First-principles data

With PBEsol, we obtain for nickel atoms randomly occupying silicon lattice sites in trinickel silicide (Ni₃Si) [Pm3̄m] (23% Si-site defects, equivalent to 5.8 in every 100 lattice sites, spins initialized ferromagnetically) a root mean square deviation (RMSD) of atomic positions from the lattice sites of 0.02 angstrom and a peak principal strain w.r.t. the perfect crystal of equal volume, any cell, error up to 2 percentage points of 0.1 %.

With PBEsol, we obtain for randomly placed Ru atoms on Cu sites in CuAl2 [I4/mcm] (2.9 per 100 lattice sites, or 9% of the Cu sites) a root mean square deviation (RMSD) of atomic positions from the lattice sites of 0.05 angstrom and a peak principal strain w.r.t. the perfect crystal of equal volume, any cell, error up to 2 percentage points of 0.6 %.

Calculations on molybdenum atoms randomly occupying zirconium lattice sites in zirconium(III) nitride (ZrN) [Fm3̄m] (concentration 24% on the zirconium sublattice, 12.0 per 100 sites overall) with PBEsol yield a root mean square deviation (RMSD) of atomic positions from the lattice sites of 0.10 angstrom and a peak principal strain w.r.t. the perfect crystal of equal volume, any cell, error up to 2 percentage points of 0.4 %.

Calculations on argon atoms randomly occupying ruthenium lattice sites in elemental ruthenium (Ru) [P6₃/mmc] (concentration of 6.2 per 100 host sites) with PBEsol yield a root mean square deviation (RMSD) of atomic positions from the lattice sites of 0.13 angstrom and a peak principal strain w.r.t. the perfect crystal of equal volume, any cell, error up to 2 percentage points of 0.7 %.

With PBEsol, we obtain for silver atoms randomly occupying aluminum lattice sites in nickel monoaluminide (NiAl) [Pm3̄m] (concentration 24% on the aluminum sublattice, 11.8 per 100 sites overall) a root mean square deviation (RMSD) of atomic positions from the lattice sites of 0.12 angstrom and a peak principal strain w.r.t. the perfect crystal of equal volume, any cell, error up to 2 percentage points of 0.8 %.

Calculations on zinc atoms randomly occupying iridium lattice sites in iridium (Ir) [Fm3̄m] (concentration of 2.9 per 100 host sites) with PBEsol yield a root mean square deviation (RMSD) of atomic positions from the lattice sites of 0.01 angstrom and a peak principal strain w.r.t. the perfect crystal of equal volume, any cell, error up to 2 percentage points of 0.1 %.

Calculations on rhodium atoms randomly occupying nickel lattice sites in nickel monosilicide (NiSi) [Pnma] (concentration 24% on the nickel sublattice, 12.0 per 100 sites overall) with PBEsol (remark: a cell changed shape, which a film might not allow) yield a root mean square deviation (RMSD) of atomic positions from the lattice sites of 0.07 angstrom and a peak principal strain w.r.t. the perfect crystal of equal volume, any cell, error up to 2 percentage points of 3.4 %.

Calculations on zirconium atoms randomly occupying titanium lattice sites in titanium disilicide (TiSi₂) [Fddd] (concentration 74% on the titanium sublattice, 24.8 per 100 sites overall) with PBEsol yield a root mean square deviation (RMSD) of atomic positions from the lattice sites of 0.06 angstrom and a peak principal strain w.r.t. the perfect crystal of equal volume, any cell, error up to 2 percentage points of 0.7 %.

Calculations on gallium atoms randomly occupying copper lattice sites in copper (Cu) [Fm3̄m] (concentration of 2.9 per 100 host sites) with PBEsol yield a root mean square deviation (RMSD) of atomic positions from the lattice sites of 0.02 angstrom and a peak principal strain w.r.t. the perfect crystal of equal volume, any cell, error up to 2 percentage points of 0.7 %.

Calculations on titanium atoms randomly occupying molybdenum lattice sites in molybdenum (Mo) [Im3̄m] (concentration of 25.0 per 100 host sites) with PBEsol yield a root mean square deviation (RMSD) of atomic positions from the lattice sites of 0.04 angstrom and a peak principal strain w.r.t. the perfect crystal of equal volume, any cell, error up to 2 percentage points of 0.2 %.